Calculated properties

B3LYP-D4/C-PCM with 12 explicit outer waters run on aqueous species CeF₅(OH)²⁻, octahedral, spin multiplicity 1 finished: av. Ce–F bond distance = 2.194 angstrom, mean Ce–O(hydroxo) distance = 2.246 angstrom, number of hydrogen bonds donated to outer-sphere water molecules = 0.00, nHB accepted from outer-shell waters = 8